With r2SCAN+rVV10 on rev-vdW-DF2 geometries, we obtain for an ordered monolayer of the carboxylic acid C12H24O2 (R-COOH → RCOO* + ½ H2, R = undecyl) on clean cobalt (0001) surface (grafting density 4.76 molecules/nm², 1 per simulation cell) (remark: not checked against measurements; uncertain by about 0.2 μB) an adsorbate-induced shift in the spin moment of the FM slab of 0.3 μB per molecule.
With r2SCAN+rVV10, we obtain for a vacant S site near the amorphous Al<sub>2</sub>O<sub>3</sub>/monolayer MoS<sub>2</sub> interface (1.5 Å into the monolayer MoS2 from interface 1, total charge +1, reaction: H in the S vacancy → the vacancy + H on a nearby anion) (remark: one path at one site in one model; not checked against measurements) a barrier for the forward reaction of 1.75 eV, an E<sub>TS</sub> − E<sub>FS</sub> of 2.43 eV and a reaction energy of -0.68 eV.
Calculations on a Zn atom (bonded to 4 O at 1.90 to 2.21 Å) in amorphous gallium zinc oxide with an atomic Ga:Zn ratio of 1:2 (pristine, quenched model 2) with r2SCAN with semicore states (remark: such values missed their lab check; a learned potential made the glass) yield a ⁶⁷Zn C_Q of 27.6 MHz.
With scalar-relativistic MP2, we obtain for an isolated pair of neutral Se and Kr atoms (lowest electronic state found, head-on collision, by centre-of-mass energy) (remark: not checked against measurements) a distance of closest approach at 1000 eV of 0.616 Å.
With r2SCAN-D4//ωB97X-D3(BJ), we obtain for the gas-phase dissociative ionization e⁻ + Si(CF3)2 → Si(CF3) + CF3⁺ + 2 e⁻ (remark: not checked against measurements) a 0 K thermochemical limit for the reaction of 11.86 eV.
Calculations on Zn on C's site in 4H-SiC (P63mc) (4H polytype, hexagonal (h) C site, neutral, 2 unpaired electrons, 1e20 defects/cm³) with HSE06 (partly with r2SCAN force constants) + T-matrix and Boltzmann transport (remark: the same calculation in r2SCAN missed its lab check; leaves out scattering by the defect's spin or reorientation; from a small supercell, whose images affect the defect strongly) yield an average defect scattering rate of 2 THz phonons from the force-constant difference alone of 1.2 ns⁻¹, an average defect scattering rate of 3 THz phonons from the force-constant difference alone of 7.3 ns⁻¹, an average defect scattering rate of 4 THz phonons from the force-constant difference alone of 35 ns⁻¹, an average defect scattering rate of 6 THz phonons from the force-constant difference alone of 350 ns⁻¹, an average defect scattering rate of 8 THz phonons from the force-constant difference alone of 220 ns⁻¹ and an average defect scattering rate of 12 THz phonons from the force-constant difference alone of 140 ns⁻¹.
Calculations on an O atom (bonded to 2 In and 1 Zn; to 3 In and 1 Zn without the defect; 2.11 Å from the defect) at an O vacancy holding one H (charge +1; as H on metal; the missing O was bonded to 2 In and 2 Zn; nearest metals Zn at 1.7 Å, In at 2.3 Å, Zn at 2.4 Å, In at 2.8 Å and Zn at 4.3 Å) in a-InGaZnO<sub>4</sub> at a low density of 5.24 g/cm³ with HSE06 on r2SCAN geometries (remark: such values missed their lab check; a learned potential made the glass; includes a lasting rearrangement of the glass) yield a C_Q(¹⁷O) of 5.83 MHz.
With one-shot HSE06 on r2SCAN+rVV10 orbitals and geometries, we obtain for a T-phase (P42/nmc) ZrO<sub>2</sub> (110) film with 6 layers of metal ions and vacuum on both sides (1 adsorbed H<sub>2</sub>O per face per 26 Å² surface unit cell, indices based on a 3.6 × 3.6 × 5.2 Å unit cell) (remark: this method missed its lab check; it may have no barrier to the lower form; sensitive to the arrangement of H; only metastable; the k-mesh can miss a band edge) a bulk-referenced ionization potential on the side with the higher vacuum level of 7.92 eV and an ionisation energy from the bulk band edge (face with the lower vacuum level) of 7.83 eV.